According to SG4, orthorhombic AgCu3Nb6 in Amm2, #38 (-2.25% biaxial strain in (010), no Poisson relaxation) has a calculated bandgap energy of 0.00 eV.
At the HSE06 level, monoclinic MoCs2O2S2 in C2/c, #15 (under biaxial strain of -3.6% in the (001) plane) shows a calculated bandgap energy of 3.10 eV.
According to HISS, Mg2Zn2S2SeTe in Pm has a calculated bandgap energy of 3.00 eV.
At the r2SCAN level, tetragonal lithium aluminum iodide (LiAlI4) in I-4, #82 (-1.5% biaxial strain in (100), no Poisson relaxation) shows a calculated bandgap energy of 4.12 eV.
At the HISS level, tetragonal Cd4PbSeTe4 in I4/mmm, #139 (lattice parameters set to PbSn4SeTe4 values) shows a calculated bandgap energy of 0.00 eV.
At the HSEsol+SOC level, VW4 in R-3m shows a calculated bandgap energy of 0.00 eV.
At the HSE06 level, orthorhombic Sn2CdPbTe4 in Pmmm, #47 shows a calculated bandgap energy of 0.00 eV.
According to HSE06, CoNiP in P4/nmm has a calculated bandgap energy of 0.00 eV.
At the HSE06 level, orthorhombic Rh5Nb in Cmmm, #65 (under biaxial strain of +1.2% in the (001) plane) shows a calculated bandgap energy of 0.00 eV.
According to HSE06, hexagonal BiNaK2 in P63/mmc, #194 has a calculated bandgap energy of 0.38 eV.
According to LDA, tetragonal Zn2Cu3Ta in P4/mmm, #123 has a calculated bandgap energy of 0.00 eV.
According to HSE06, tetragonal Al3W2 in P4/m, #83 has a calculated bandgap energy of 0.00 eV.